Formula, Space group, Case, Functional, Remark, Result
the reaction SiCH3* + H* → CH4* + Si* on Si-terminated tetragonal MoSi2(112) precovered with 14.5 O per nm², -, 1.24 nm² cell, optB88-vdW//rev-vdW-DF2, "the same calculation in rev-vdW-DF2 missed its lab check on clean surfaces' barriers; the layer has a lower arrangement that the search missed; the surface itself rearranges; the layer rearranges into a higher form than its reference, and a lower one may exist; may include a further rebuilding of the surface", "transition-state destabilisation relative to the clean surface, both energies referenced to the gas (positive = less stable) 0.93 eV"
"fluorinated wurtzite ZnO(10-10), with 11.9 F per nm²", -, "reaction Zn* + 2 F* + 2 SiBr4(g) → Zn vacancy + ZnBr2(g) + 2 SiFBr3(g) at a top Zn atom (originally bonded to 4 F and 1 O), 1.34 nm² cell", r2SCAN+rVV10, "this method missed its lab check on which materials etch; the surface is metastable, as it has a lower form", "overall reaction energy, normalized per atom removed 0.01 eV"
clean (0001) facet of Ru, -, "inhibitor layer of methoxytrimethylsilane (bound by SiMe3(OMe) → SiC4H11O* + ½ H2), A = 1.57 nm² per cell", r2SCAN+rVV10, this method missed its lab check on layers' densities and losses, reaction energy per newly adsorbed molecule as the surface density rises from 0 to 0.6 molecules/nm² -1.23 eV
monoclinic ZrO2, P21/c, "Cu on Zr's site, charge -2, spin 1/2, about C1 symmetry, nucleus: O with 1 Cu at 1.91 Å and 2 Zr at 1.99 to 2.11 Å, 1.91 Å from the atom with the most spin", DFT-HSE06, -, isotropic ¹⁷O HFCC -42.7 MHz; A_dip(¹⁷O) (A∥ = A_iso + 2A_dip) -10.1 MHz; ¹⁷O quadrupolar coupling constant C_Q -2.49 MHz; asymmetry parameter η 0.37; Voronoi spin population of the atom 0.056 electrons; local s-channel spin population (PAW-sphere projection) 0.005 electrons